Simulation summary

compound  symmetry  system  method  remark  result
a single Ni adatom on Cu(111)  -  -  r2SCAN+rVV10  -  distance to the nearest Cu atom (at the easiest hop's saddle) 2.29 Å; height above the clean surface's outermost atom (at the easiest hop's saddle) 1.78 Å; Bader charge (at the easiest hop's saddle) 0.11 e; magnitude of its Hirshfeld spin moment (at the easiest hop's saddle) 1.08 μB
diamond cubic Si  Fd-3m  Sb on Si's site, charge +1  DFT-r2SCAN  such values missed their lab check; one k-point can split like atoms by about 0.3 eV; the frozen core may make Si's shifts 10 to 20% too large  initial-state Si 2p binding-energy shift from the perfect crystal (mean over 4 atoms 2.6 Å from the defect's centre) 0.64 eV; initial-state Si 2p binding-energy shift from the perfect crystal (mean over 12 atoms 3.9 Å from the defect's centre) 0.32 eV